Simulation summary

r2SCAN+rVV10//rev-vdW-DF2 gives adsorbed O atom on Cl-precovered Mo(110), Cl precoverage 5.3 × 10¹⁴ cm⁻² (supercell area of 1.12 nm²) (remark: the same calculation in rev-vdW-DF2 missed its lab check on clean surfaces) a ΔE$_{form}$ (ref. H$_{2}$O(g) and H$_{2}$(g)) of -1.53 eV and a ΔΔE_ads vs. clean surface (positive = weaker binding) of 0.39 eV.
RPBE//rev-vdW-DF2 gives cyclo[C(CHC)CCCHCHCH] adsorbed on Ru(10-11) (remark: the same calculation in rev-vdW-DF2 missed its lab check) a ΔE$_{form}$ (ref. CH$_{4}$(g) and H$_{2}$(g)) of 9.94 eV.
DD-PBE0 gives interstitial F in amorphous InGaZnO4 (cooled at 270 K/ps) (at a site where it rests at charge -1 as a fluoride ion, with F bonded to Zn at 1.99 Å, In at 2.09 Å, Zn at 2.36 Å, Fermi level at the conduction band minimum, against ½F2) (remark: a learned potential made the glass; not checked against measurements; one site in one model) a ΔE$_{f}$ (charge -1) of -3.61 eV.